According to r²SCAN+SOC, tetragonal BaInP [P4/nmm] has a heat of formation of -0.86 eV per atom.

At the MS0 level, orthorhombic Ti3Nb3C2 [Pmm2] (remark: doubtful: it includes the strain energy of another functional's geometry) shows a heat of formation of -0.35 eV per atom.

According to DFT (LDA), tetragonal Cu8Ge [I4/mmm] (remark: doubtful: it includes the strain energy of another functional's geometry) has a heat of formation of 0.00 eV per atom.

According to DFT-HSE06, monoclinic YLuH2O2S2 [Pm] has a heat of formation of -2.20 eV per atom.

According to r²SCAN-L, monoclinic La4Ir3RhAu2 [Cm] has a heat of formation of -0.78 eV per atom.

According to DFT-r2SCAN, cubic MgZnSc4Se8 [F-43m] has a heat of formation of -1.74 eV per atom.

According to MACE-MPA-0 (machine-learned potential), tetragonal Pd2Zn5 [P4/mbm] has a heat of formation of -0.34 eV per atom.

According to DFT-PBEsol, orthorhombic Ru2Ni3Al5 [Cmmm] has a heat of formation of -0.68 eV per atom.

According to DFT-HSE06, rhombohedral MgAg3Ga3 [R-3] (remark: doubtful: it includes the strain energy of another functional's geometry) has a heat of formation of -0.05 eV per atom.

At the DFT-r2SCAN level, monoclinic SrAg3Ga2 [C2/m] shows a heat of formation of -0.24 eV per atom.

According to DFT-PBEsol, monoclinic MnAu8Cu2 [C2/m] has a heat of formation of -0.03 eV per atom.

At the DFT-r2SCAN level, Sc3RhNi2SiGe2 [Amm2] shows a heat of formation of -0.93 eV per atom.